r2SCAN meta-GGA run on Ti3HfC2N2 (space group P4/mmm) finished: a-axis lattice constant = 4.389 Å, c lattice constant = 4.346 Å
HSE06 hybrid DFT run on MgS(100) slab (space group P4_2/mnm), 10.2 Å film finished: mean nearest-neighbor separation = 2.350 Å, film thickness t from the outermost nuclear positions = 6.906 Å, shortest interatomic distance = 2.312 Å
r2SCAN meta-GGA run on SnGaCu2La(100) slab (space group P4/nmm), 6.6 Å film finished: mean nearest-neighbor separation = 2.646 Å, film thickness t from the outermost nuclear positions = 4.680 Å, shortest interatomic distance = 2.430 Å
r²SCAN+D3(BJ) run on Ca2MgS3 (space group Immm) finished: orientationally averaged effective hole mass (harmonic average) = 0.536 mₑ
r2SCAN meta-GGA run on InHBr(001) slab (space group C2/m), 13.4 Å film finished: E_surf = 0.1 J m⁻²
BEEF-vdW run on PdNb2(101) slab (space group I4/mcm), 6.0 Å film finished: theoretical energy gap = 0.0 eV
HSE06 hybrid DFT run on Cd3Hg3S5Te (space group P3m1), neutral Cd vacancy (site 2 of 3), 36-atom cell (remark: doubtful: a missing or small moment may come from starting with too little spin, or none) finished: theoretical energy separation between the highest filled and lowest empty states = 0.000 eV
r2SCAN meta-GGA run on Sc6PtTe2 (space group P-62m) finished: theoretical energy gap = 0.0 eV
HSE06 hybrid DFT run on L12 AgPd3(111) slab, 4.5 Å film finished: theoretical energy gap = 0.0 eV
r2SCAN meta-GGA run on PtV7 (space group Im-3m), Cu_Pt defect, 1 in 4 finished: substitution energy E_sub = 2.5 eV
DFT (PBEsol) run on In2CrSe4 (space group Imma) finished: DOS near E_F (about ±0.4 eV) = 0.313 states/eV per atom, degree of spin polarisation around E_F = -1.56 %, maximum atom-resolved spin moment = 3.039 μ_B
r2SCAN meta-GGA run on LaPtPdGa2 (space group P4/nmm), (100) surface, 6.5 Å film finished: DOS near E_F (about ±0.2 eV) = 0.517 states/eV per atom
HSE06 hybrid DFT run on TiRh2Si (space group I4/mmm), (100) surface, 5.9 Å film (remark: doubtful: it includes the strain energy of another functional's geometry) finished: E_surf = 2.4 J m⁻²
r2SCAN meta-GGA run on Al2CoS4 (space group I4_1/amd), Ge_Al defect, 1 in 8 (remark: not the ground state; doubtful: the moment doesn't fit the electron count, so bands are partly filled on this k-mesh) finished: total magnetic moment per cell = 11.11 μ_B, maximum atom-resolved spin moment = 2.385 μ_B
DFT (PBEsol) run on BaSr2Cu (space group R3m), Hf substituting for Sr (site 1 of 2), 1 in 14 finished: DOS near E_F (about ±0.4 eV) = 1.083 states/eV per atom
DFT (PBEsol) run on FeNaF3(100) slab (space group Pnma), 5.7 Å film (remark: doubtful: the result may have an error that comes from the set-up or the analysis) finished: maximum atom-resolved spin moment = 3.360 μ_B